Calculated properties

crystal & space group & theory & formation energy per atom [eV/atom] \\
\hline
orthorhombic GaO5ScSr2 & - & DFT (r2SCAN) & -3.1 \\
CrVO5 (chromium vanadium oxide) & P4/n & r2SCAN+U+rVV10 & -2.0 \\
Pb2CdF6 (lead cadmium fluoride) & Immm & DFT (r2SCAN) & -2.5 \\
BeO3Si & R-3 & DFT (r2SCAN) & -2.8 \\
PdSnF6 & Fm-3m & hybrid DFT (HSE06) & -2.1 \\
ordered CuI0.5Br0.5 & P4/nmm & r2SCAN+rVV10 & -0.2 \\
Ti2Mn2BeSi (titanium manganese beryllium silicide) & C2/m & DFT (r2SCAN) & -0.4 \\
beta-MnNaO2 & - & hybrid DFT (HSE06) & -1.9 \\
MnNi6Ge4Si2 & P6/mmm & DFT (PBE) & -0.3 \\
LiCo2O4 (lithium cobalt oxide) & P2/m & r2SCANh & -1.5 \\
TiNiB (titanium nickel boride) & Pnma & DFT (r2SCAN) & -0.7 \\
intermetallic NiRuAl2 & Fm-3m & DFT (r2SCAN) & -0.7 \\
Li2AlCrO4 (lithium aluminum chromium oxide) & R-3m & hybrid DFT (HSE06) & -2.6 \\
Gd3GaS6 & Pnnm & DFT (PBE) & -1.7 \\
LiMn2Ge (lithium manganese germanide) & Cmcm & DFT (PBE) & -0.1 \\
CoFeAlO4 (cobalt iron aluminum oxide) & Imma & r2SCAN+U & -2.1 \\